| Crystal | Space group | Functional | Theoretical direct gap E_g^dir [eV] | Theoretical E_g^SOC [eV] | Theoretical minimum vertical band gap in the presence of SOC [eV] |
|---|---|---|---|---|---|
| Rb3Sn2Br4Cl3 | Imm2 | hybrid DFT (HSE06) | 2.20 | 1.99 | 1.99 |